{"compound": "TiSiO4", "space_group": "Cmmm", "system": "(100) surface, 9.4 Å film", "method": "HSEsol", "ionization potential [eV]": 8.7}
{"compound": "strontium magnesium hydride (Sr2MgH6)", "system": "(10-10) slab, film thickness ~9 Å, plane indexed on the ordered lattice", "method": "HSE06@PBE", "ionization potential [eV]": 3.5}
{"compound": "4H-GaSe", "system": "2D sheet, 2 ML", "method": "LDA", "ionization potential [eV]": 5.7, "expt.": "GaSe (phase not stated): ionisation energy = 5.4 eV"}
{"compound": "PbGeS2", "system": "2D sheet", "method": "LDA", "ionization potential [eV]": 4.5}
{"compound": "Ga2AlAsSb2(100) surface", "space_group": "Imm2", "system": "d_slab = 8.5 Å", "method": "revPBE", "ionization potential [eV]": 4.5}
{"compound": "YOCl(101) surface", "space_group": "P4/nmm", "system": "d_slab = 13.2 Å", "method": "HSE06@PBE", "ionization potential [eV]": 7.3}
{"compound": "Hg2SSe(11-20) surface", "space_group": "P3m1", "system": "d_slab = 4.3 Å", "method": "PBE", "ionization potential [eV]": 5.5}
{"compound": "strontium cerium oxide (SrCeO3)", "space_group": "P3m1", "system": "(11-20) face, d_slab = 3.9 Å", "method": "HSE06", "ionization potential [eV]": 5.4}
{"compound": "γ-CuI(110) surface", "space_group": "F-43m", "system": "d_slab = 10.6 Å", "method": "PBE+D3(BJ)", "ionization potential [eV]": 4.7, "expt.": "CuI (F-43m): ionisation energy = 5.2 eV"}
{"compound": "Bi2Sb4Se3Te6", "space_group": "C2/m", "system": "2D sheet, 2 ML", "method": "PBE+D3(BJ)", "ionization potential [eV]": 4.9}
{"compound": "BiSbSeTe2", "system": "2D sheet", "method": "PBE", "ionization potential [eV]": 5.1}
{"compound": "bismuthinite (Bi2S3)", "system": "2D sheet, 1 layer thick", "method": "HSE06@PBE", "ionization potential [eV]": 6.3}
{"compound": "rutile HfO2(001) surface", "space_group": "P4_2/mnm", "system": "d_slab = 4.8 Å", "method": "vdW-DF-C09", "ionization potential [eV]": 4.6}
{"compound": "diamond-cubic Ge(111) surface", "system": "H-capped slab of thickness 6.7 Å", "method": "LDA", "ionization potential [eV]": 4.2}
{"compound": "chalcopyrite AgGaTe2(110) surface", "system": "d_slab = 4.4 Å", "method": "PBEsol", "ionization potential [eV]": 5.6}
{"compound": "Hf2ZrS3Se3", "system": "neutral sulfur on the selenium site (S_Se) (next to 1 Hf and 2 Zr) in a sheet, supercell of 27 atoms", "method": "LDA", "ionization potential [eV]": 6.0}